Within PBEsol, TlGaBi₂ in #123 (+2% biaxial strain in the (001) plane, other dimensions held) is found to have a mean distance to the nearest neighbour of 3.398 Å, a shortest distance from Tl to its first shell of neighbours of 3.398 Å and a longest distance from Tl to its first shell of neighbours of 3.461 Å.
Within PBE, GeTiO₄ in #115 is found to have a volume of 10.2 Å³ per atom.
T2-MgAl2C2 in P-3m1 was studied in PBEsol, where its hole mass (harmonic mean over directions) equals 0.607 m_e.
Within MACE-MPA-0 (machine-learned potential), Zr₃GeO₈ in #215 is found to have a formation energy of -3.11 eV per atom.
MgZn₂S₃ in #25 was studied in PBE, where its formation energy equals -1.02 eV per atom.
Within PET-OMAD-S (machine-learned potential), HgZnGaSb₂ in #10 is found to have a volume of 24.9 Å³ per atom.
Within PBE+D3(BJ), La₄S₃Te₃ in #160 is found to have a volume of 32.4 Å³ per atom.
zinc blende beryllium sulfide in #216 was studied in PBEsol, where its volume equals 14.2 Å³ per atom.